Calculations on the potassium lithium lead chloride KLiPbCl4 [P21/m] with r2SCAN+rVV10 yield a formation energy relative to the convex hull of 44 meV per atom, a cohesive energy (E_coh) of 3.41 eV/atom, a crystal density of 3.62 g/cc and a formation energy E_f calculated with spin–orbit coupling (SOC) of -1.810 eV/atom. Calculations on the Ni-Pt compound Ni3Pt [Cmcm] with r2SCAN (remark: metallic, and in good metals electrons carry most of the heat) yield a K/G of 3.05, a longitudinal acoustic velocity of 4.88 km s⁻¹, a transverse speed of sound of 2.33 km s⁻¹, a mean sound velocity vm of 2.62 km s⁻¹, a Debye temperature θD of 341 K and a minimum lattice thermal conductivity κ_min of 1.0 W m-1 K-1.